Simulation summary

crystal, symmetry, case, functional, result
monoclinic HfO2, P21/c, "Ca on Hf's site next to W on Hf's site, charge -1, spin 1/2, about C1 symmetry", hybrid DFT (HSE06), spin population summed over all Ca atoms 0.00 electrons; spin population summed over all Hf atoms 0.03 electrons; spin population summed over all O atoms 0.22 electrons; spin population summed over all W atoms 0.75 electrons
hexagonal gallium nitride, -, "gallium-site calcium adjacent to gallium-site tin, spin-1/2 center with charge +1 and roughly C1 symmetry", DD-PBE0 on HSE06 geometries, spin population summed over all Ca atoms 0.04 electrons; spin population summed over all Ga atoms -0.02 electrons; spin population summed over all N atoms 0.98 electrons; spin population summed over all Sn atoms 0.00 electrons